DFT results

Q: What does PBEsol give for the Σ3 asymmetric [1-10] tilt GB with boundary planes (441) and (225) in CsCl-type IrAl (remark: not checked against measurements)?
A: The excess energy of the grain boundary per unit area is 1.410 J m⁻².